DFT results

transition-state theory on optB88-vdW//r²SCAN+rVV10 predicts that the reaction C6H6N* + H* → aniline at a full inhibitor layer of aniline (bound by aniline + NH2* → C6H6N* + NH3; 3.8 per nm²) on aminated m-HfO2(001) with 3.8 bridging NH2/nm² and 3.8 bridging OH/nm² (supercell area of 1.06 nm²) (remark: r2SCAN+rVV10 missed its lab check on layers' densities and losses; the slab has a lower form) has a log10 of the net rate per site in s⁻¹ at 150 °C, ignoring competing reactions of -1.7, a log10 of the net rate per site in s⁻¹ at 250 °C, ignoring competing reactions of 2.1, a log10 of the net rate per site in s⁻¹ at 350 °C, ignoring competing reactions of 4.6 and a log10 of the net rate per site in s⁻¹ at 450 °C, ignoring competing reactions of 6.4. transition-state theory on rev-vdW-DF2//r²SCAN+rVV10 gives the reaction Mo(cht)(CO)3 → Mo(cht)(CO)2* + CO* (Mo(cht)(CO)3 = tricarbonyl(cycloheptatriene)molybdenum) at a full inhibitor layer of pyridine (bound by pyridine → C5H4N* + ½ H2; 4.5 per nm²) on TiN(100) (clean surface) (at a gas pressure of 10 Pa, in a 1.78 nm² simulation cell) (remark: not checked against measurements; from a constrained structure, not a true saddle; its electronic state is in doubt; the final products' energy is unknown; with estimated vibrations) a log10 of the net rate per site in s⁻¹ at 150 °C, ignoring competing reactions of -81.4, a log10 of the net rate per site in s⁻¹ at 250 °C, ignoring competing reactions of -66.5 and a log10 of the net rate per site in s⁻¹ at 350 °C, ignoring competing reactions of -56.3.